SrScMgPt2 [I-4m2]
functional: r²SCAN
unscreened free-electron (Drude) plasma energy: 3.73 eV
unscreened plasma energy (minimum over polarisation directions): 3.27 eV
lowest plasmon energy ħω_pl: 8.16 eV
LSPR quality factor −ε′/ε″ (λ = 633 nm): 0.11
solar absorptance of an opaque sample: 48 %
daylight transmission at 10 nm thickness: 37 %

FeNiAu2 [P4mm, #99]
functional: r²SCAN
unscreened free-electron (Drude) plasma energy: 6.50 eV
unscreened plasma energy (minimum over polarisation directions): 6.15 eV
LSPR quality factor −ε′/ε″ (λ = 633 nm): 0.48
solar absorptance of an opaque sample: 31 %
daylight transmission at 10 nm thickness: 25 %
hyperbolic bandwidth: 0.00 eV

Ca2Ni3Si2 [C2/m]
functional: r²SCAN
unscreened free-electron (Drude) plasma energy: 3.65 eV
unscreened plasma energy (minimum over polarisation directions): 1.46 eV
lowest plasmon energy ħω_pl: 15.09 eV
LSPR quality factor −ε′/ε″ (λ = 633 nm): 0.05
solar absorptance of an opaque sample: 46 %
daylight transmission at 10 nm thickness: 34 %

Mg3Rh2 [I4/mmm, #139]
functional: r²SCAN
unscreened free-electron (Drude) plasma energy: 5.63 eV
unscreened plasma energy (minimum over polarisation directions): 5.57 eV
lowest plasmon energy ħω_pl: 14.63 eV
LSPR quality factor −ε′/ε″ (λ = 633 nm): 0.40
solar absorptance of an opaque sample: 38 %
daylight transmission at 10 nm thickness: 33 %

Ho5Ni2Bi [I4/mcm, #140]
functional: r²SCAN
unscreened free-electron (Drude) plasma energy: 2.05 eV
unscreened plasma energy (minimum over polarisation directions): 1.99 eV
lowest plasmon energy ħω_pl: 13.77 eV
LSPR quality factor −ε′/ε″ (λ = 633 nm): 0.08
solar absorptance of an opaque sample: 45 %
daylight transmission at 10 nm thickness: 31 %

SrPt2CuGa [I-4m2, #119]
functional: r²SCAN
unscreened free-electron (Drude) plasma energy: 4.39 eV
unscreened plasma energy (minimum over polarisation directions): 3.55 eV
lowest plasmon energy ħω_pl: 12.75 eV
LSPR quality factor −ε′/ε″ (λ = 633 nm): 0.01
solar absorptance of an opaque sample: 42 %
daylight transmission at 10 nm thickness: 29 %

ScMoMn4 [F-43m, #216]
functional: r²SCAN
unscreened free-electron (Drude) plasma energy: 1.74 eV
lowest plasmon energy ħω_pl: 15.76 eV
solar absorptance of an opaque sample: 43 %
daylight transmission at 10 nm thickness: 18 %
average imaginary part of the interband relative permittivity (800–2500 nm): 39

Ru2HfIn [P4/mmm, #123]
functional: r²SCAN
unscreened free-electron (Drude) plasma energy: 4.65 eV
unscreened plasma energy (minimum over polarisation directions): 4.18 eV
lowest plasmon energy ħω_pl: 16.65 eV
solar absorptance of an opaque sample: 51 %
daylight transmission at 10 nm thickness: 26 %
hyperbolic bandwidth: 0.00 eV

Y2Ag7 [Cmcm, #63]
functional: r²SCAN
unscreened free-electron (Drude) plasma energy: 3.29 eV
unscreened plasma energy (minimum over polarisation directions): 2.79 eV
lowest plasmon energy ħω_pl: 8.99 eV
LSPR quality factor −ε′/ε″ (λ = 633 nm): 0.72
solar absorptance of an opaque sample: 33 %
daylight transmission at 10 nm thickness: 35 %

Au2In2Sn [Cmcm, #63]
functional: r²SCAN
unscreened free-electron (Drude) plasma energy: 5.97 eV
unscreened plasma energy (minimum over polarisation directions): 4.53 eV
lowest plasmon energy ħω_pl: 11.55 eV
LSPR quality factor −ε′/ε″ (λ = 633 nm): 0.54
solar absorptance of an opaque sample: 26 %
daylight transmission at 10 nm thickness: 17 %

La8Cu2Zn [C2/m]
functional: r²SCAN
unscreened free-electron (Drude) plasma energy: 2.79 eV
unscreened plasma energy (minimum over polarisation directions): 2.62 eV
lowest plasmon energy ħω_pl: 10.71 eV
LSPR quality factor −ε′/ε″ (λ = 633 nm): 0.54
solar absorptance of an opaque sample: 32 %
daylight transmission at 10 nm thickness: 21 %

Y5GeSe4 [Immm, #71]
functional: r²SCAN
unscreened free-electron (Drude) plasma energy: 4.57 eV
unscreened plasma energy (minimum over polarisation directions): 4.03 eV
lowest plasmon energy ħω_pl: 1.68 eV
width of the transparent region above the plasmon frequency: 0.00 eV
solar absorptance of an opaque sample: 51 %
daylight transmission at 10 nm thickness: 57 %

Ca8AgIn2 [C2/m, #12]
functional: r²SCAN
unscreened free-electron (Drude) plasma energy: 1.97 eV
unscreened plasma energy (minimum over polarisation directions): 1.69 eV
lowest plasmon energy ħω_pl: 10.25 eV
LSPR quality factor −ε′/ε″ (λ = 633 nm): 0.61
solar absorptance of an opaque sample: 40 %
daylight transmission at 10 nm thickness: 39 %

La2Sc2Sb2P [I4/mmm, #139]
functional: r2SCAN+rVV10
unscreened free-electron (Drude) plasma energy: 2.82 eV
unscreened plasma energy (minimum over polarisation directions): 2.40 eV
lowest plasmon energy ħω_pl: 13.94 eV
solar absorptance of an opaque sample: 58 %
daylight transmission at 10 nm thickness: 41 %
hyperbolic bandwidth: 0.00 eV

YNi5P3 [Cmcm, #63]
functional: r²SCAN
unscreened free-electron (Drude) plasma energy: 2.66 eV
unscreened plasma energy (minimum over polarisation directions): 2.55 eV
lowest plasmon energy ħω_pl: 19.05 eV
solar absorptance of an opaque sample: 46 %
daylight transmission at 10 nm thickness: 27 %
hyperbolic bandwidth: 0.00 eV

Ca2Pd3PtGe4 [P-4m2]
functional: r²SCAN
unscreened free-electron (Drude) plasma energy: 5.15 eV
unscreened plasma energy (minimum over polarisation directions): 3.16 eV
lowest plasmon energy ħω_pl: 14.22 eV
LSPR quality factor −ε′/ε″ (λ = 633 nm): 1.0
solar absorptance of an opaque sample: 31 %
daylight transmission at 10 nm thickness: 42 %

HfZr2Ni2AuZn3 [Amm2, #38]
functional: r²SCAN
unscreened free-electron (Drude) plasma energy: 3.55 eV
unscreened plasma energy (minimum over polarisation directions): 2.41 eV
lowest plasmon energy ħω_pl: 14.07 eV
solar absorptance of an opaque sample: 43 %
daylight transmission at 10 nm thickness: 16 %
hyperbolic bandwidth: 0.00 eV

HfTiP2 [P-6m2]
functional: r²SCAN
unscreened free-electron (Drude) plasma energy: 2.77 eV
unscreened plasma energy (minimum over polarisation directions): 2.01 eV
lowest plasmon energy ħω_pl: 19.79 eV
LSPR quality factor −ε′/ε″ (λ = 633 nm): 0.07
solar absorptance of an opaque sample: 45 %
daylight transmission at 10 nm thickness: 28 %

Mg2Rh5ZnSi2 [P4/mbm, #127]
functional: r²SCAN
unscreened free-electron (Drude) plasma energy: 2.94 eV
unscreened plasma energy (minimum over polarisation directions): 2.25 eV
lowest plasmon energy ħω_pl: 19.38 eV
LSPR quality factor −ε′/ε″ (λ = 633 nm): 0.05
solar absorptance of an opaque sample: 44 %
daylight transmission at 10 nm thickness: 29 %

Ti5Al [P-62m, #189]
functional: r²SCAN
unscreened free-electron (Drude) plasma energy: 2.75 eV
unscreened plasma energy (minimum over polarisation directions): 2.58 eV
lowest plasmon energy ħω_pl: 16.76 eV
LSPR quality factor −ε′/ε″ (λ = 633 nm): 0.11
solar absorptance of an opaque sample: 40 %
daylight transmission at 10 nm thickness: 20 %

Sc5Ru4Hg [P4/mmm, #123]
functional: r²SCAN
unscreened free-electron (Drude) plasma energy: 5.60 eV
unscreened plasma energy (minimum over polarisation directions): 5.11 eV
lowest plasmon energy ħω_pl: 11.58 eV
solar absorptance of an opaque sample: 42 %
daylight transmission at 10 nm thickness: 31 %
hyperbolic bandwidth: 0.00 eV

V5C2 [C2/c, #15]
functional: r²SCAN
unscreened free-electron (Drude) plasma energy: 2.14 eV
unscreened plasma energy (minimum over polarisation directions): 1.67 eV
lowest plasmon energy ħω_pl: 13.05 eV
solar absorptance of an opaque sample: 40 %
daylight transmission at 10 nm thickness: 17 %
hyperbolic bandwidth: 0.00 eV

La2PbSb [Cmcm]
functional: r2SCAN+rVV10
unscreened free-electron (Drude) plasma energy: 2.18 eV
unscreened plasma energy (minimum over polarisation directions): 1.77 eV
lowest plasmon energy ħω_pl: 12.06 eV
solar absorptance of an opaque sample: 57 %
daylight transmission at 10 nm thickness: 33 %
hyperbolic bandwidth: 0.00 eV

BaAg3As2 [C2/m, #12]
functional: r²SCAN
unscreened free-electron (Drude) plasma energy: 2.22 eV
unscreened plasma energy (minimum over polarisation directions): 1.24 eV
lowest plasmon energy ħω_pl: 11.70 eV
solar absorptance of an opaque sample: 59 %
daylight transmission at 10 nm thickness: 30 %
hyperbolic bandwidth: 0.00 eV